Computed values

| Compound | Space group | Case | Method | Remark | Result |
|---|---|---|---|---|---|
| SbBN2 | P3m1, trigonal | - | rev-vdW-DF2 | doubtful: the average over energy may be far from the value at the Fermi level itself, and can even change the other way | DOS near EF (about ±0.4 eV) 0.027 states/eV per atom |
| alpha-Co2Si | - | Ni_Co (site 1 of 2), 1 in 16 | PBEsol | - | DOS near EF (about ±0.4 eV) 0.947 states/eV per atom; spin polarization ratio near the Fermi energy -6.66 %; total spin magnetic moment of the cell 4.037 μ_B; maximum spin magnetic moment on a single atom 0.396 μ_B |
| SmAgCu4 | F-43m, cubic | - | PBEsol | not the ground state; doubtful | DOS near EF (about ±0.4 eV) 1.443 states/eV per atom; spin polarization ratio near the Fermi energy 66.82 % |
| Zr2W2C3 | R3m, rhombohedral | neutral V_C (site 1 of 3), 28-atom cell | r²SCAN | - | DOS near EF (about ±0.4 eV) 0.365 states/eV per atom |
| A15 Mo3Ge | - | Ga_Ge, 1 in 8 | PBE | - | DOS near EF (about ±0.4 eV) 0.520 states/eV per atom |
| NbMoS2Se2 | P3m1, trigonal | - | RPBE | doubtful | DOS near EF (about ±0.4 eV) 0.381 states/eV per atom |
| RhPtO4 | Cmmm, orthorhombic | Bi_Pt, 1 in 4 | PBE | - | DOS near EF (about ±0.4 eV) 0.585 states/eV per atom |
| Zr2TiN3 | P-3m1, trigonal | Ta_Zr, 1 in 8 | PBEsol | - | DOS near EF (about ±0.4 eV) 0.349 states/eV per atom |